According to AM05, SnGeSi4 (C2221) has a ΔEf of 0.1 eV per atom.

At the HSE06+D4 level, ordered Cd₀.₅Zn₀.₅O (No. 156) shows a calculated max. energy gap near EF of 1.495 eV and a calculated energy gap between occupied and unoccupied states of 1.495 eV.

According to HSE, the (010) face of tin silicide SnSi₅ (No. 44) (5.9-Å-thick slab passivated with hydrogen) has a valence band maximum below the vacuum level of 4.7 eV.

At the GGA-PBE level, the (110) face of Li-Pd-Ga compound LiPdGa₂ (No. 225) (film 4.4 angstroms in thickness) shows a calculated bandgap of 0.0 eV.

At the PET-OMAD-S (machine-learned potential) level, the gallium aluminum nitride Ga₅AlN₆ (No. 157) shows a V/N of 11 Å³ per atom.

At the GGA-PBEsol level, the (0001) surface of TaGeSi (P3212) (11.1 Å film) shows a nearest-neighbor distance averaged over all atoms of 2.589 Å, a film thickness measured between the outermost atomic centers of 9.300 Å and a shortest interatomic distance of 2.517 Å.

According to GGA-PBEsol, a neutral missing Zr atom in ordered Hf₀.₅Zr₀.₅O₂ (No. 31) (24-atom simulation cell, with respect to the elemental phases) has a ΔEf of 17.3 eV.

According to GGA-PBEsol, Mn incorporated on the Fe sublattice in chromium iron boride CrFeB₄ (No. 187) (1 of 4 replaced) has a ΔE_sub of -0.2 eV.